Calculated properties

Compound	Space group	System	Method	Remark	Average outward breathing displacement of the defect's nearest neighbours [angstrom]	Displacement d_max of the most displaced host atom [angstrom]
SrFe2P4O14	No. 2	neutral vacancy on the iron sublattice (V_Fe) (site 2 of 2), 42-atom supercell	PBE	not the ground state	0.261	0.477
Ba-Ca compound Ba3Ca	No. 194	neutral vacancy on the barium sublattice (V_Ba), 24-atom supercell	r2SCAN	-	-0.040	0.274
W2Mo2Se3Te5	No. 156	neutral vacancy on the selenium sublattice (V_Se) (site 2 of 3), 36-atom supercell	rev-vdW-DF2	-	-0.029	0.039
TaWS2Se2	No. 156	neutral vacancy on the sulfur sublattice (V_S) (next to 3 W), 24-atom supercell	r2SCAN+D3(BJ)	-	-0.036	0.037
A15 Nb3Sb	-	neutral vacancy on the antimony sublattice (V_Sb), 32-atom supercell	r2SCAN	-	-0.020	0.023
InGa2SbAs2	No. 156	neutral gallium on the arsenic site (Ga_As) (next to 3 Ga and 1 In), 24-atom supercell	PBEsol	-	-0.055	0.083
Mg3CdZn2O6 (magnesium cadmium zinc oxide)	No. 156	neutral vacancy on the magnesium sublattice (V_Mg) (site 3 of 3), 36-atom supercell	PBE	-	0.315	0.332
Hf3ZrO8 (hafnium zirconium oxide)	No. 111	neutral vacancy on the oxygen sublattice (V_O) (10-fold site), 24-atom supercell	PBEsol	-	-0.042	0.102